RhNi3 (Pm-3m) was studied in PET-OMat-S (machine-learned potential), where its bulk modulus K equals 198 GPa. Within PET-OMat-S (machine-learned potential), Y2AgSe (Cmcm) is found to have a bulk modulus K of 70 GPa. Within SevenNet-l3i5 (machine-learned potential), Ca4Cu (P-421c) is found to have a bulk modulus K of 21 GPa. ordered Ba0.5Sr0.5Au2 (Immm) was studied in PET-OMat-S (machine-learned potential), where its bulk modulus K equals 45 GPa. Zr4Ti4Cu3Ag (Cm) was studied in PET-OMat-S (machine-learned potential), where its bulk modulus K equals 107 GPa. Within HSE06, Ni5Pt3Si4 (I-42m) is found to have a bulk modulus K of 199 GPa. Within PET-OMat-S (machine-learned potential), HfPdCuSi2 (I-4m2) is found to have a bulk modulus K of 155 GPa. Within r²SCAN, Zr6AlGa2N3 (C2/m) is found to have a bulk modulus K of 149 GPa.